DFT (r2SCAN) run on GeNiSc (Pnma), neutral Ge-site vacancy, Ge-rich finished: E_form = 3.35 eV
DFT (r2SCAN) run on Ag2Sn2Sr (I4/mmm), neutral Sn-site vacancy, Sn-rich finished: E_form = 1.28 eV
r²SCAN+rVV10 run on Cu2HgSSnTe3 (Cm), neutral S-site vacancy, S-rich finished: E_form = 1.88 eV
r²SCAN+rVV10 run on TlSe-type In0.5Ga0.5Se, neutral Se-site vacancy, Se-rich (remark: Another defect let the crystal relax to a form that is 35 meV per atom lower, so the crystal is unstable at 0 K) finished: E_form = 2.53 eV